amorphous InGaZnO4, O atom (bonded to 1 In, 1 Ga and 2 Zn; 3.40 Å from the defect) at interstitial H (charge +1; as a hydroxyl; nearest metals Zn at 2.3 Å, Zn at 2.3 Å, Zn at 2.6 Å, Zn at 2.6 Å and In at 2.8 Å) by r²SCAN (remark: such values missed their lab check; a learned potential made the glass) => quadrupole coupling C_Q of ¹⁷O 1.90 MHz, field-gradient asymmetry η 0.56